Crystal & Symmetry & Theory & Volume [Å^3/atom] \\
\hline
Nb1 O3 Tl1 & R3m & r2SCAN+rVV10 & 13.6 \\